First-principles data

Within r2SCAN+rVV10, PdSn (P213) is found to have a DOS near EF (about ±0.2 eV) of 0.270 states/eV per atom. Within HSE, Zr2TaN3 (Immm) (on the lattice of Zr2VN3) is found to have a DOS near EF (about ±0.2 eV) of 0.292 states/eV per atom. Within LDA, monoclinic GaAl3N3As (Pm) ([100] axis strained by +1.6%, remaining dimensions unchanged) is found to have a DOS near EF (about ±0.2 eV) of 0.076 states/eV per atom, a strain energy per atom of 2.764 meV per atom and a σ_uniaxial (tensile > 0) of 4.328 GPa. Within LDA, trigonal BaSrCu2Ga2 (P-3m1) (constrained to the BaSrPd2Ga2 lattice) (remark: doubtful: it relaxed to a cell whose proportions differ from the given one's by over 8%) is found to have a DOS near EF (about ±0.2 eV) of 0.828 states/eV per atom.